DFT results

According to TASK, interstitial oxygen near the interface between amorphous Al2O3 and the underlying amorphous InGaZnO4 (within amorphous InGaZnO4, 0.5 Å off interface 1, attached to 1 O in charge state q = +2, to 2 Ga and 1 Zn in charge state q = -2) (remark: one site in one model; includes a wider rearrangement of the stack; the defect moves or rebonds away from this site; not converged with the cell's size; the same calculation in HSE06 missed its lab check) has an effective correlation energy U (charge -1) of -0.51 eV.
According to B2GP-PLYP-D3(BJ)//ωB97X-D3(BJ), the gas-phase ion-pair formation e⁻ + AlMe2(OCH2CF3) → AlMe(OCH2CF3)⁺ (rearranged) + CH3⁻ + e⁻ (remark: not checked against measurements) has a thermochemical threshold energy at 0 K of 9.59 eV.
At the r2SCAN with half a core hole level, an O atom (neighbours Ga at 1.86 Å (which has 5 O), Zn at 1.87 Å (4 O), In at 2.05 Å (5 O); 2.51 Å from the defect) at an O vacancy (charge +2; the missing O was bonded to 2 In and 2 Zn; nearest metals Zn at 2.2 Å, Zn at 2.4 Å, In at 2.5 Å, In at 2.7 Å and Ga at 2.9 Å) in amorphous InGaZnO_x (In/Ga/Zn molar ratio 2/1/1) (1 eV smearing, energy calibration from the experimental ZnO peak position) (remark: not checked against measurements; a learned potential made the glass; includes a lasting rearrangement of the glass) shows a peak cross-section of the O K-edge absorption (1st of 4 peaks) of 0.77 Mb, a peak cross-section of the O K-edge absorption (2nd of 4 peaks) of 1.06 Mb, a peak cross-section of the O K-edge absorption (3rd of 4 peaks) of 0.71 Mb and a peak cross-section of the O K-edge absorption (4th of 4 peaks) of 0.63 Mb.
At the r2SCAN+rVV10 level, a top Al atom (originally bonded to 3 O) on clean (0001)-oriented α-Al2O3 slab (1.37 nm² slab cell) shows a Bader charge of the Al atom of 2.55 e and a length of the Al atom's shortest bond to the surface of 1.69 Å.